{"compound": "(O2)_i in low-density a-InGaZnO4 (ρ = 4.75 g cm⁻³)", "system": "site: beside a void, form at q = 0: triplet O2, metal bonds: none on either O", "method": "r2SCAN", "remark": "a learned potential made the glass; not checked against measurements, and a related check on crystals missed; one site in one model; in a larger cell the conduction band may take its electrons; includes a lasting rearrangement of the glass", "(0/2-) thermodynamic transition level below the conduction band edge [eV]": 0.04, "(-/2-) thermodynamic transition level below the conduction band edge [eV]": -0.33}
{"compound": "reaction Mo((CH3)3CN)2(N(CH3)2)2* → Mo(CH3C(CH2)(CH3)N)((CH3)3CN)(N(CH3)2)2* + H* on Mo(110) precovered with 1.1 (CH3)3CN per nm²", "system": "surface cell area 1.75 nm²", "method": "RPBE//rev-vdW-DF2", "saddle-point energy with respect to the gaseous reactant [eV]": 1.54, "ΔETS relative to the clean surface (gas-phase reference for both) [eV]": 1.02}
{"compound": "H-covered Si(001)-2×1", "system": "reaction Si3H8(g) + H* → Si2H5* + SiH4(g) (exchange with a surface group; the molecule's Si atom gives one of its own H atoms to the leaving group, and takes the surface's) at a surface Ge atom next to Ge, 2.36 nm² cell", "method": "transition-state theory on RPBE//r²SCAN+rVV10", "remark": "not checked against measurements", "log10(rate/s⁻¹) per free site from the gas at 1 Torr, 400 °C": -14.5, "log10(rate/s⁻¹) per free site from the gas at 1 Torr, 600 °C": -10.9, "log10(rate/s⁻¹) per free site from the gas at 1 Torr, 800 °C": -8.6, "log10(rate/s⁻¹) per free site from the gas at 1 Torr, 1000 °C": -7.0}
{"compound": "GaN(0001) with three OH and one H2O per four top-layer Ga atoms, one on each", "system": "etch step *Ga + *OH + HF(g) → *Ga-F + H2O(g) (HF turning OH into H2O), 1.05 nm² surface cell", "method": "RPBE//r²SCAN+rVV10", "remark": "not checked against measurements; the polar slab has an unscreened field; the surface is metastable, as it has a lower form", "reactant adsorption energy before reaction (negative means binding) [eV]": -0.41, "ΔEr from isolated reactants to desorbed products [eV]": -0.40, "best-site net reaction energy including product desorption, relative to the separated reactants [eV]": -0.47, "E(adsorbed products) − E(separated reactants) [eV]": 0.03, "ΔE_des of the gaseous product [eV]": -0.43}